amorphous InGaZnO4, O atom (bonded to 2 Ga and 1 Zn; 2.78 Å from the defect) at an O vacancy holding two H (charge +2; as one H on metal and a hydroxyl; the missing O was bonded to 2 Ga and 1 Zn; nearest metals Ga at 1.8 Å, Ga at 1.9 Å, Zn at 2.5 Å, Zn at 3.9 Å and Ga at 3.9 Å) / r²SCAN (remark: such values missed their lab check; a learned potential made the glass) / C_Q (e²qQ/h) of ¹⁷O 4.71 MHz / asymmetry parameter η of the electric field gradient tensor 0.67